First-principles data

r2SCAN on r2SCAN+rVV10 geometries run on TiO2(110) (rutile, clean surface), O atom (in ClMoO2; bonded to Mo) of reacted MoO2Cl2 (split into ClMoO2 (on O and Ti) and Cl (on Ti)), coverage 0.87 per nm² (remark: other products may be lower) finished: initial-state Bader charge of O (no core hole) = -0.73 e, Bader charge on O in the core-hole state, including the charge of the hole = -0.48 e, extra electrons in the adsorbate's Bader volumes with the core hole relative to the ground state (overestimate of charge transfer) = 0.33
r2SCAN+rVV10 on rev-vdW-DF2 geometries run on pristine NiAl(110), ordered monolayer of the thiol C7H8S (R-SH → RS* + ½ H2, R = benzyl), 4.33 molecules per nm², 2 per cell (remark: not checked against measurements) finished: monolayer formation energy per molecule from the uncoated substrate and the vapor (negative values favorable) = -1.69 eV, bare-substrate work function = 4.86 eV
ωB97X-D3(BJ) run on transition state for the gas-phase ligand-exchange reaction Nb(C2H5)F4 + Zn(C2H5)2 → Nb(C2H5)2F3 + Zn(C2H5)F, singlet path finished: r_Nb–F (breaking bond) = 1.98 Å, Nb-F Mayer bond order (breaking bond) = 0.63, r_Zn–C (breaking bond) = 2.08 Å, Zn-C Mayer bond order (breaking bond) = 0.56, length of the developing niobium–carbon bond = 2.51 Å, MBO of the forming Nb–C bond = 0.49
r2SCAN meta-GGA run on excess bromine atom in a-TaN, in one cell, at the highest saddle of the easiest endless path, with nearby atoms N 2.36, Ta 2.36, Ta 2.50, Ta 2.83, Ta 2.87 Å away (remark: a learned potential made the glass; no mode is imaginary here, as the unstable one also moves the host) finished: Br vibrational frequency (frozen host, lowest of three modes) = 45 1/cm, rigid-host ν_vib(Br) for the middle of the three modes = 210 1/cm, ω_max of the three Br vibrational modes in the frozen-host approximation = 328 1/cm
r2SCAN ΔSCF on r2SCAN+rVV10 geometries run on hydroxylated monoclinic HfO2(-111), with 2.3 terminal OH and 2.3 bridging OH per nm², I atom (in I3Si; bonded to Si; one of 2 alike) of reacted SiI4 (split into I3Si (on Hf and O) and I (on Hf)), coverage 0.76 per nm² (remark: not checked against measurements; other products may be lower) finished: I 3d5/2 core-level shift (CLS) from the line of I bound to Si in gas-phase SiI4 = -0.94 eV, I 3d5/2 BE shift, initial-state part (reference: I bonded to Si in gas-phase SiI4) = -0.03 eV, final-state relaxation contribution to the I 3d5/2 chemical shift from iodine bonded to silicon in the free SiI4 molecule = -0.91 eV
PBEsol with a finer k-mesh on r2SCAN+rVV10 geometries run on wurtzite Zn0.67Mg0.33O(0001) capacitor with B-terminated TiB2(0001) electrodes under short-circuit boundary conditions, 8 cation planes thick, ordered alloy with zigzag chains of the rarer cation, AlB2-type TiB2 strained to fit the film, abrupt single-domain model (remark: the same calculation in r2SCAN+rVV10 missed its lab check; the electrode is strained by up to 7.3%; an electrode reconstructed; carriers spilled into the film in r2SCAN+rVV10, so barriers and fields reflect a pinned band edge, not the interface; includes any change in the interface's bonding) finished: change in electron Schottky barrier height on polarization reversal (P away from minus toward the electrode) = -2.07 eV
PBEsol (partly with r2SCAN force constants) + T-matrix and Boltzmann transport run on wurtzite GaN [P6_3mc, No. 186], Fe_i, charge +3, 5 unpaired electrons, no free-carrier scattering, 1e20 defects/cm³, averaged over directions (remark: the same calculation in r2SCAN missed its lab check on dopants that give free carriers; the defect's scattering is probably a little low; leaves out scattering by the defect's spin or reorientation) finished: κL (300 K, massless defect, IFC perturbation only) = 101 W/(m·K)
r2SCAN (VASP) run on SiC [F-43m, No. 216], O_Si at the (111) intrinsic stacking fault, charge 0 (remark: not checked against measurements) finished: E_seg at the site nearest the fault plane, negative for binding = -0.026 eV, change in the fault energy per 1% of sites (of the Si sites, estimated for a dilute random solution) = 0.9 mJ/m²
r2SCAN-D4/SMD//B3LYP-D4 run on scission of the Si-N bond of Si(NH2)2(OH)-NHSiH3 (a Si3N4 model cluster) by HF2⁻ in aqueous solution, 2 further explicit waters, etchant at 1 mol/L, associative path (remark: this method missed its lab check; the change with temperature is unreliable; probably overstates the barrier, as another protonated group would leave first; ωB97M-V's Si-N barriers are far below those from measured etch rates) finished: log10 of the per-bond transition state theory rate in s⁻¹ at 80 °C in 1 M etchant = 2.7
r2SCAN+rVV10 run on Si0.5Ge0.5(100)-(2×1) with one F per dimer atom, etch step F2(g) → F (on a further Ge) + F (on its neighbour Ge and a further Ge), with the surface's Ge-Ge parted (the first reaction of F2 near the Si-Ge back bond of (*Ge)2SiF2; once the site has reacted with 1 F2), near the site: one Ge atom starts bonded to Si at 2.37, Ge at 2.43, Ge at 2.44, Ge at 2.44 Å, 1.22 nm² cell (remark: one random arrangement of the alloy) finished: ΔZPE of activation from the adsorbed state = -0.02 eV, zero-point energy correction to the transition-state energy, relative to the separated reactants = 0.01 eV, ZPE correction to the adsorption energy before reaction = 0.02 eV, ZPE correction to the reaction energy (separated reactants → product) = 0.03 eV
LAK on r2SCAN geometries run on In-Ga-Zn oxide (amorphous, 3:1:2 metal atomic ratio), O atom (bonded to 3 In and 1 Zn; 1.93 Å from the defect) at interstitial H (charge -1; as a hydroxyl; nearest metals In at 2.5 Å, In at 2.6 Å, Zn at 2.6 Å, Zn at 2.7 Å and Zn at 2.7 Å) (remark: such values missed their lab check; a learned potential made the glass; metals trap two of the electrons, and in HSE06 such forms are almost never as stable as charge +1; includes a lasting rearrangement of the glass) finished: ¹⁷O quadrupole coupling C_Q (eQV_zz/h) = -2.10 MHz
r2SCAN meta-GGA run on a-GaZnO (Ga:Zn = 2:1), O atom (neighbours Ga at 1.87 Å (which has 4 O), Ga at 1.91 Å (4 O), Zn at 1.94 Å (4 O); 2.72 Å from the defect) at an O vacancy holding one H (charge 0; as H on metal; the missing O was bonded to 2 Ga and 1 Zn; nearest metals Ga at 1.6 Å, Zn at 1.8 Å, Ga at 3.0 Å, Zn at 3.3 Å and Ga at 3.4 Å) (remark: not checked against measurements; a learned potential made the glass; this form is never the stable one in HSE06) finished: Fermi contact coupling A_iso of ¹⁷O = -115 MHz, smallest-magnitude principal value of the ¹⁷O hyperfine tensor = -100 MHz, intermediate-magnitude principal component of the oxygen-17 hyperfine interaction = -101 MHz, largest-magnitude ¹⁷O A-tensor principal component = -144 MHz
DFT (PBEsol) run on β-Si3N4(0001) with 6.0 NH2 and 6.0 NH per nm², band of the antisymmetric N-H stretch of weakly hydrogen-bonded NH2 bonded to Si (5 modes per cell) at the reacting site before the step Ru(dmbd)(CO)3 → Ru(dmbd)(CO)2* + CO (dmbd = 2,3-dimethylbutadiene), 1.5 nm² cell (remark: not checked against measurements; rough, from few k-points) finished: IR intensity per cell summed over both in-plane directions = 180 km/mol
transition-state theory on ωB97M(2)//PBE0-D3(BJ) run on gas-phase reaction In(iPr-amd)3 + H2O → In(OH)(iPr-amd)2 + HiPr-amd, iPr-amd: N,N'-diisopropylacetamidinato (remark: not checked against measurements; the saddle lies below the separated products; the barrier from the reactants' complex may be much higher) finished: log10 of the rate per molecule in s⁻¹ at a co-reactant partial pressure of 100 Pa and 200 °C = 0.4, log10 of the rate per molecule in s⁻¹ at a co-reactant partial pressure of 100 Pa and 300 °C = 0.7, log10 of the rate per molecule in s⁻¹ at a co-reactant partial pressure of 100 Pa and 400 °C = 0.9
HSE06 hybrid DFT run on wurtzite ZnO, Rh_Zn, charge +1, spin 1, about C3v symmetry, nucleus: O with 4 Zn at 1.96 to 1.98 Å, 4.97 Å from the atom with the most spin, mean of 6 alike finished: smallest-magnitude principal value of the ¹⁷O hyperfine tensor = -1.01 MHz, ¹⁷O HFC principal value Aii (second largest in magnitude) = -1.02 MHz, ¹⁷O principal hyperfine coupling constant (largest in magnitude) = -2.35 MHz, core correction A1c to the ¹⁷O Fermi-contact hyperfine coupling = 0.29 MHz
HSE06 on r2SCAN geometries run on amorphous In-Ga-Zn oxide (In:Ga:Zn = 1:1:2), In atom (bonded to 6 O; 3.71 Å from the defect) at interstitial H (charge -1; as a hydroxyl; nearest metals Zn at 2.2 Å, In at 2.4 Å, Zn at 2.4 Å, Zn at 2.7 Å and Zn at 3.0 Å) (remark: such values missed their lab check, which had only other elements; a learned potential made the glass; it may ionize in a larger cell; metals trap two of the electrons, and in HSE06 such forms are almost never as stable as charge +1) finished: QCC C_Q for In-115 = 134 MHz